Calculated properties

* gaseous HfCl3(NHtBu): PBE0-D3(BJ) shortest Hf-Cl bond length (center to ligand) 2.320 angstrom, upper end of the range of central Hf to ligand Cl distances 2.333 angstrom, interatomic distance between the central hafnium atom and the nitrogen atom of the ligand 1.976 angstrom, IAO charge on the central Hf 1.27 e, q(Hf) of the central atom from Bader analysis 2.44 e
* otherwise hydrogen-covered Si₀.₅Ge₀.₅(001)-(2×1) surface, epitaxially strained to the Si lattice parameter (−2.0%), reaction SiHCl3(g) → SiHCl2* + Cl* (dissociative adsorption; SiHCl2 goes to the Ge atom and Cl to the Si atom) at the two atoms of one dimer (bare Si and bare Ge), 2.36 nm² cell: RPBE//r2SCAN+rVV10 (remark: r2SCAN+rVV10 missed its lab check on barriers; a barrierless path may exist; one random arrangement of the alloy) activation barrier relative to the adsorbed state 0.22 eV, ΔE‡ measured from the infinitely separated reactants 0.59 eV, Ea,rev 1.74 eV, overall reaction barrier, maximum energy rise from any state to a subsequent state 0.59 eV